First-principles data

[CCSD(T)//ωB97X-D3(BJ)] gas-phase dissociative ionization e⁻ + ZnMe(SH) → ZnMe + SH⁺ + 2 e⁻ (remark: not checked against measurements): thermodynamic threshold (T = 0 K) = 14.12 eV
[CCSD(T)//ωB97X-D3(BJ)] the gas-phase dissociative electron attachment e⁻ + GaMe2(OSiH3) → GaMe2⁻ + SiH3O (remark: not checked against measurements): thermodynamic threshold (T = 0 K) = 4.03 eV
[HSE06 ΔSCF on r²SCAN+rVV10 geometries] β-Si3N4(0001) with 6.0 NH2 and 6.0 NH per nm², N atom (bonded to 2 C and Al; accepting an H bond from N; one of 3 alike) of intact adsorbed Al(NMe2)3, coverage 0.67 per nm² (remark: its lab check passed, but had no case like this): N 1s XPS peak position on a binding-energy scale zeroed at the adsorbate-free surface's vacuum level and calibrated with one measured line = 401.22 eV, N 1s core-level shift with respect to the substrate line = 0.78 eV
[r²SCAN] Ga₂O₃ in the amorphous phase, O atom (bonded to 3 Ga at 1.86 to 1.90 Å), pristine structure from quench run 4 (remark: such values missed their lab check; a learned potential made the glass): ¹⁷O C_Q = 6.10 MHz, electric-field-gradient (EFG) asymmetry η = 0.34
[harmonic transition-state theory on RPBE//rev-vdW-DF2] reaction Ru(acac)3* → Ru(acac)2* + acac* on Ru/Si-terminated CsCl-type RuSi(110), acac: acetylacetonate (remark: DFT didn't follow the whole path): log10 of the reverse rate constant in s⁻¹ at 300 °C, per site at unit coverages = -0.8, common logarithm of the reaction probability per molecule striking the surface from the gas at 300 °C = -32.0
[rev-vdW-DF2//r²SCAN+rVV10] bare W(110), MoF6 adsorbed on a full inhibitor layer of pyridine (bound by pyridine → C5H4N* + ½ H2; 4.7 per nm²), 1.48 nm² cell (remark: not checked against measurements; the adsorbed precursor is ionized, so this holds only at about one per cell): E_ads of the molecule (negative = bound) = -1.77 eV
[r²SCAN-D4//PBE0-D3(BJ)] the gas-phase reaction SiCl2(OiPr)2 → SiCl2(OiPr) + OiPr (remark: not checked against measurements): BDE_298 = 473.2 kJ mol⁻¹
[r²SCAN] amorphous InGaZnO_x (In/Ga/Zn molar ratio 3/1/2), O atom (bonded to 2 In and 1 Zn; to 3 In and 1 Zn without the defect; 1.79 Å from the defect) at an O vacancy (charge +2; the missing O was bonded to 3 In; nearest metals In at 2.1 Å, In at 2.2 Å, In at 2.6 Å, In at 2.7 Å and Zn at 3.6 Å) (remark: such values missed their lab check; a learned potential made the glass): ¹⁷O C_Q = 5.52 MHz, electric-field-gradient (EFG) asymmetry η = 0.08
[PBE0-D3(BJ)//ωB97X-D3(BJ)] gas-phase dissociative electron attachment e⁻ + SiEt2 → SiEt + C2H5⁻ (remark: not checked against measurements): thermodynamic threshold (T = 0 K) = 3.24 eV
[PBE0-D3(BJ)//ωB97X-D3(BJ)] homogeneous gas-phase silylation step MoOCl₄ + Si₂H₆ → MoO(SiH₃)Cl₃ + SiH₃Cl (remark: not checked against measurements): enthalpy change of the reaction at 298 K = -54.8 kJ mol⁻¹
[r²SCAN] rs-GaN with 16.7 cation% Sc, zero pressure, one Ga₄₀Sc₈N₄₈ SQS (remark: the same calculation in r2SCAN+rVV10 missed its lab check): energy relative to the wurtzite-type (B4) structure = 639.8 meV per formula unit
[LAK on r²SCAN geometries] low-density non-crystalline InGaZnO₄ (mass density 5.24 g/cm³), O atom (of those within 4 Å) whose 1s level changes most at an O vacancy (charge +2) (remark: such values missed their lab check; a learned potential made the glass; some sites aren't minima in HSE06; most sites include a lasting rearrangement of the glass): average absolute ¹⁷O quadrupole coupling constant C_Q for the 3 sites where O is bonded to 2 In and 1 Zn = 4.00 MHz, average absolute ¹⁷O quadrupole coupling constant C_Q for the 3 sites where O is bonded to 2 In and 2 Zn = 2.61 MHz, size of the quadrupole coupling C_Q of ¹⁷O (mean over the 5 sites where it's bonded to 1 In, 1 Ga and 1 Zn) = 5.51 MHz
[rev-vdW-DF2] one O atom filling a single Ni vacancy 0.5 Å beneath the Ni/Si-terminated (111) facet of NiSi, indexed with b < a < c, O off-site after relaxation (remark: this method missed its lab check on pure metals; reference state: a whole plane shifted sideways, so it may depend on the slab's size): E_segr from a like site at 4.0 Å depth to this site (negative if exothermic) = -1.89 eV
[rev-vdW-DF2] SiF2(CH3)2 adsorbed on Ru(0001) (remark: this method missed its lab check on binding energies): adsorption Gibbs free energy ΔG_ads(T, p) at T = 200 °C and p = 10 Pa, harmonic approximation = 0.76 eV, adsorption Gibbs free energy ΔG_ads(T, p) at T = 300 °C and p = 10 Pa, harmonic approximation = 0.99 eV, adsorption Gibbs free energy ΔG_ads(T, p) at T = 400 °C and p = 10 Pa, harmonic approximation = 1.22 eV
[RPBE] the Σ77 (645)[11-2] symmetric tilt grain boundary in fcc Al (remark: the same calculation in r2SCAN missed its lab check): grain-boundary energy, γGB = 0.438 J m-2
[DD-PBE0 on HSE06 geometries] baddeleyite-type HfO₂, hydrogen interstitial neighboring a tin-on-hafnium substitution, charge 0, spin 1/2, about C1 symmetry, nucleus: Sn with 6 O at 2.05 to 2.34 Å, part of the defect and with the most spin (remark: this charge is never the stable one; the isotropic part lacks core polarization): Fermi contact term of the ¹¹⁹Sn hyperfine interaction = -25811 MHz, anisotropic part (A∥ − a)/2 of the ¹¹⁹Sn hyperfine interaction = -69.0 MHz
[r²SCAN+rVV10] (111)-oriented TiN with O on every N site of the next growth layer and H attached to one of every three such O atoms, surface O atom (bonded to 3 Ti; 0.1 Å below the adsorbate-free surface's top heavy atom; one of 3 alike) beside reacted Sn(NMe2)4 (split into C6H20N3Sn (with H2 from the slab, with no bond to the surface) and C2H7N (with H from the slab, with no bond to the surface)), surface concentration Γ = 1.08 nm⁻² (remark: an idealized termination; other products may be lower): minimum bond distance r_min(O–Ti) = 1.98 Å, longest O–Ti bond length = 2.00 Å
[r²SCAN] 2H-AlN, palladium-on-aluminum substitution, charge-neutral, N↑ − N↓ = 3: distance of the palladium atom from its nominal lattice position = 0.00 Å
[PBE0-D3(BJ)] gas-phase reaction Zn(N(CH3)2)(C2H5) → ZnH(N(CH3)2) + C2H4: size of the transition state's single imaginary frequency = 794 cm-1, carbon-hydrogen distance in the activated complex (bond being broken) = 1.665 Å, zinc-carbon distance in the activated complex (bond being broken) = 2.07 Å, Zn–H distance in the transition state, forming bond = 1.654 Å
[scalar-relativistic r²SCAN] isolated system of one neutral manganese atom and one neutral antimony atom, lowest-lying electronic state obtained: energy separation of the two lowest-lying electronic configurations found at an internuclear distance of 1.6 Å = 0.22 eV, energy separation of the two lowest-lying electronic configurations found at an internuclear distance of 1.8 Å = 0.27 eV, energy separation of the two lowest-lying electronic configurations found at an internuclear distance of 2 Å = 0.47 eV, energy separation of the two lowest-lying electronic configurations found at an internuclear distance of 2.2 Å = 0.54 eV, energy separation of the two lowest-lying electronic configurations found at an internuclear distance of 2.4 Å = 0.51 eV
[transition-state theory on optB88-vdW//r²SCAN+rVV10] disordered RuO₂ on Ru(0001) with an OH density of 3.8 nm⁻² (ruthenium native-oxide model), reaction Ru(tmm)(CO)3 → Ru(tmm)(CO)2* + CO (Ru(tmm)(CO)3 = tricarbonyl(trimethylenemethane)ruthenium) at a full inhibitor layer of acetic acid (bound by AcOH + OH* → C2H3O2* + H2O; 3.8 per nm²), 1.57 nm² surface unit cell, gas-phase pressure of 10 Pa (remark: not checked against measurements; from a constrained structure, not a true saddle; its electronic state is in doubt; one patch of a glass that a learned potential made; the true top may be higher; with estimated vibrations): Arrhenius activation energy of the reaction from the adsorbed state at 250 °C = 1.71 eV, log10 of the surface reaction rate constant relative to the adsorbed state, k in s⁻¹, T = 250 °C = -4.0, decadic logarithm of the reaction probability per incident molecule at 250 °C = -12.9
[r²SCAN+rVV10] fluorosilicate glass (SiOF) with 7% F (modelled as Si36F8O68), one Xe atom, at one cell's bottleneck, centred 2.28 Å from the nearest atom of the undisturbed glass, closest contact Xe to O 3.02 Å (remark: not checked against measurements; the glass is a bond-switching model): permeation activation energy EP (maximum along the most favorable pathway through the glass, measured from the free gas) = 0.88 eV, energy barrier for diffusion along the easiest path through the glass (highest point minus lowest-energy site) = 1.25 eV, change in the permeation barrier due to zero-point motion = 0.01 eV
[r²SCAN] amorphous Ga-Zn-O with Ga:Zn = 5:1, Ga atom (bonded to 5 O; 3.11 Å from the defect) at an O vacancy holding one H (charge +1; as H on metal; the missing O was bonded to 3 Ga; nearest metals Ga at 2.0 Å, Ga at 2.4 Å, Ga at 2.5 Å, Ga at 3.1 Å and Zn at 3.5 Å) (remark: such values missed their lab check; a learned potential made the glass): C_Q(⁷¹Ga) = -20.4 MHz, electric-field-gradient (EFG) asymmetry η = 0.64
[GGA-PBEsol] T′-La₂PdO₄ [I4/mmm], r2SCAN-relaxed structure (remark: it has a gap, or nearly one, in some functional, so may be no metal): ballistic-limit conductance per cross-sectional area, current crossing the (001) plane = 0.0107 ×10¹⁵ S/m², ballistic-limit conductance per cross-sectional area, current crossing the (100) plane = 0.285 ×10¹⁵ S/m², ballistic-limit conductance per cross-sectional area, current crossing the (110) plane = 0.294 ×10¹⁵ S/m², ballistic-limit conductance per cross-sectional area, current crossing the (101) plane = 0.271 ×10¹⁵ S/m², ballistic-limit conductance per cross-sectional area, current crossing the (111) plane = 0.286 ×10¹⁵ S/m²
[PBE0-D3(BJ)] gaseous ZrCl4(OMe2): dipole moment of the molecule, μ = 5.51 D, HOMO level = -8.83 eV, theoretical E_gap (HOMO-LUMO) = 6.48 eV, E_ZPE = 229.6 kJ mol⁻¹, standard entropy S° at 298 K = 479 J/(mol K), harmonic vibrational frequency of the most intense IR band = 402 cm-1
[r²SCAN-D4/SMD//B3LYP-D4] HCl-assisted H₂O₂ oxidation of the Si-Si bond of the Si model cluster Si(SiH₃)(OH)₂-SiH₃ in aqueous solution, 3 more explicit waters, c(etchant) = 1 mol/L, etchant preassembled, oxidation in multiple steps (remark: this method missed its lab check): Δ‡G at 25 °C (greatest increase from the reactants or any preceding local minimum) = 51.8 kJ mol⁻¹, log10 of the pseudo-first-order Eyring rate constant per bond in s⁻¹ at 25 °C and 1 mol/L preassociated etchant = 3.7
[CCSD(T)//ωB97X-D3(BJ)] the gas-phase ion-pair formation e⁻ + SiH3(SH) → SiH2(SH)⁺ + H⁻ + e⁻ (remark: not checked against measurements): thermodynamic threshold (T = 0 K) = 10.39 eV
[r²SCAN] zinc-blende SiGe [F-43m], interstitial Mn, an ordered alloy, in its lowest form at each charge (remark: not checked against measurements): transition level ε(+1/+2) measured from the VBM = 0.05 eV, linear pressure coefficient of ε(+2/+1) − E_VBM = -24 meV/GPa, d(EC − ET)/dp, +2/+1 level = 6 meV/GPa
[PBEsol ΔSCF on r²SCAN+rVV10 geometries] dried amorphous SiO2, with strained, exposed Si and 1.4 free OH per nm², Co atom (in C7H5CoO2; bonded to 7 C, and to Si of the surface) of reacted CoCp(CO)2 (inserted into a surface Si-O bond), coverage 0.69 per nm² (remark: not checked against measurements; one small patch, and a learned potential made the glass; the surface is metastable, as it has a lower form; other products may be lower; less sure for a transition metal in a compound): core-level Co 2p3/2 binding-energy shift (relative to Co bonded to 7 C in gaseous CoCp(CO)2) = 0.38 eV
[r²SCAN] amorphous InGaZnO_x (In/Ga/Zn molar ratio 4/2/3), O atom (bonded to 2 In and 1 Ga; 2.89 Å from the defect) at an O vacancy holding two H (charge +2; as one H on metal and a hydroxyl; the missing O was bonded to 3 In; nearest metals In at 2.1 Å, In at 2.5 Å, Zn at 2.8 Å, In at 2.9 Å and Zn at 3.4 Å) (remark: such values missed their lab check; a learned potential made the glass): ¹⁷O C_Q = 5.12 MHz, electric-field-gradient (EFG) asymmetry η = 0.36
[PBE0-D3(BJ)//ωB97X-D3(BJ)] EI fragmentation Fe(CO)₃(OH₂) + e⁻ → [CO]⁺ + Fe(CO)₂(OH₂) + 2e⁻ (gas phase) (remark: not checked against measurements): thermodynamic threshold (T = 0 K) = 15.50 eV
[rev-vdW-DF2] Mo(110) with adsorbed CH₃C(CH₃)O (remark: this method missed its lab check): surface binding energy of the adsorbate, Eb (negative if bound) = -1.91 eV, E_f [CH₄(g)/H₂O(g)/H₂(g) reference] = 0.95 eV